Computed values

* SrPtGe3(100) surface [No. 107], slab thickness = 9.0 Å: PET-OMat-S (machine-learned potential) γ_surf 0.67 J m-2
* LaPd2Sn2(010) surface [No. 12], slab thickness = 6.8 Å: r2SCAN+SOC (remark: doubtful: it includes the strain energy of another functional's geometry) γ_surf 1.21 J m-2
* ZrCuGeAs(100) surface [No. 129], slab thickness = 7.4 Å: r2SCAN γ_surf 1.55 J m-2
* Fe4Al3(101) surface [No. 139], slab thickness = 8.7 Å: MACE-MPA-0 (machine-learned potential) γ_surf 2.04 J m-2
* AgInSe2(010) surface [No. 33], slab thickness = 17.1 Å: HSE06 γ_surf 0.28 J m-2
* BiF3 [Cmcm], (110) surface, 13.7 Å film: PET-MAD-S 1.6 (machine-learned potential) γ_surf 0.49 J m-2
* IrRh2NiAl4(10-10) surface [No. 166], slab thickness = 6.0 Å: r2SCAN γ_surf 2.15 J m-2
* Nb6Mo5Cu [Immm], (001) surface, 13.5 Å film: PET-OMat-S (machine-learned potential) γ_surf 2.57 J m-2
* Cd4HgS4Se [Cm], (010) surface, 8.3 Å film: AM05 (remark: doubtful: it includes the strain energy of another functional's geometry) γ_surf 0.35 J m-2
* In2Ti2O7(110) surface [No. 12], slab thickness = 5.2 Å: r2SCAN γ_surf 1.05 J m-2
* HgZn4Te5(11-20) surface [No. 160], slab thickness = 4.4 Å: PET-OMAD-S (machine-learned potential) γ_surf 0.23 J m-2
* Y2Zn2Al [P4/mbm], (100) surface, 13.8 Å film: WC (remark: doubtful: it includes the strain energy of another functional's geometry) γ_surf 1.54 J m-2
* CsBaIrH6(110) surface [No. 216], slab thickness = 11.7 Å: rSCAN (remark: doubtful: it includes the strain energy of another functional's geometry) γ_surf 0.23 J m-2
* Mo2C [P-31m], (10-10) surface, 18.0 Å film: PBEsol γ_surf 3.44 J m-2
* LaYAgCu(110) surface [No. 216], slab thickness = 5.1 Å: r2SCAN γ_surf 0.90 J m-2
* AgCu5(110) surface [No. 38], slab thickness = 5.5 Å: EAM (force field) γ_surf 1.30 J m-2